{"compound": "CsHgBSe3", "space_group": "Cmcm", "method": "HSEsol", "ΔH_f [eV atom⁻¹]": -0.54}
{"compound": "LiTiO2", "space_group": "I41/amd", "method": "DFT (r2SCAN)", "ΔH_f [eV atom⁻¹]": -2.86}
{"compound": "W2Tc5Ge2", "space_group": "I4mm, no. 107", "method": "DFT (r2SCAN)", "ΔH_f [eV atom⁻¹]": -0.04}
{"compound": "LuTaN2", "space_group": "P6_3/mmc, no. 194", "method": "DFT (r2SCAN)", "ΔH_f [eV atom⁻¹]": -1.73}
{"compound": "Cu3AsO4", "space_group": "Pc", "system": "no spin", "method": "r2SCAN+U", "ΔH_f [eV atom⁻¹]": -0.92}
{"compound": "CoSbSe", "space_group": "P2_13, no. 198", "method": "r2SCAN+rVV10", "ΔH_f [eV atom⁻¹]": -0.31}
{"compound": "HfTaCP", "space_group": "R3m, no. 160", "method": "DFT (r2SCAN)", "ΔH_f [eV atom⁻¹]": -1.09}
{"compound": "Tl5SrTiTaSe8", "space_group": "P2", "method": "r2SCAN+rVV10", "ΔH_f [eV atom⁻¹]": -0.94}
{"compound": "SnP", "space_group": "I4mm", "method": "DFT (r2SCAN)", "ΔH_f [eV atom⁻¹]": -0.01}
{"compound": "NaCaN4", "space_group": "P4/mmm, no. 123", "method": "DFT-PBEsol", "ΔH_f [eV atom⁻¹]": -0.25}
{"compound": "Ta5Ga3C", "space_group": "P6_3/mcm, no. 193", "method": "DFT (r2SCAN)", "ΔH_f [eV atom⁻¹]": -0.47}
{"compound": "K3NaMo2O8", "space_group": "P-3m1, no. 164", "method": "r2SCAN+rVV10", "ΔH_f [eV atom⁻¹]": -2.29}
{"compound": "ErInO3", "space_group": "Ibca, no. 73", "method": "DFT (r2SCAN)", "ΔH_f [eV atom⁻¹]": -2.88}
{"compound": "LaDyZn2Ga2", "space_group": "P3m1, no. 156", "method": "DFT-PBEsol", "ΔH_f [eV atom⁻¹]": -0.59}
{"compound": "Si3As4O12", "space_group": "R3c, no. 161", "method": "r2SCAN+rVV10", "ΔH_f [eV atom⁻¹]": -2.02}
{"compound": "KSrIrWO6", "space_group": "F-43m, no. 216", "method": "DFT-PBEsol", "ΔH_f [eV atom⁻¹]": -2.02}